## tetragonal Ba-Ni-Sn compound BaNi2Sn2 (P4/nmm)
r2SCAN results
volume: 22 Å³ per atom

## orthorhombic Zr-Ta-Ir compound Zr6TaIr5 (Cmmm)
r2SCAN results
volume: 18 Å³ per atom

## hexagonal Ba-Rh-Zn compound BaRh3Zn2 (P6/mmm)
r2SCAN results
volume: 18 Å³ per atom

## tetragonal Sc2Fe5GeB2 (P4/mbm)
r2SCAN results
volume: 12 Å³ per atom

## monoclinic Ba3Ce2O6 (barium cerium oxide) (C2/m)
r2SCAN+U results
volume: 20 Å³ per atom

## monoclinic TlRe3Br10 (thallium rhenium bromide) (C2/m)
r2SCAN+rVV10 results
volume: 28 Å³ per atom

## tetragonal Sr-Au-In-Al compound Sr2Au3InAl4 (P-4m2)
r2SCAN results
volume: 22 Å³ per atom

## tetragonal La-Ru-Cu-Ga compound LaRuCuGa2 (P4/nmm)
r2SCAN results
volume: 19 Å³ per atom

## rhombohedral Na2InPuBr6 (sodium indium plutonium bromide) (R3)
r2SCAN+rVV10 results
volume: 33 Å³ per atom

## cubic BaCu4F12 (barium copper fluoride) (Im-3m)
r2SCAN results
volume: 14 Å³ per atom

## antiperovskite Rb3OBr
r2SCAN+rVV10 results
volume: 32 Å³ per atom

## monoclinic Rb3Tb2HoTe6 (rubidium terbium holmium telluride) (C2/m)
r2SCAN+rVV10 results
volume: 37 Å³ per atom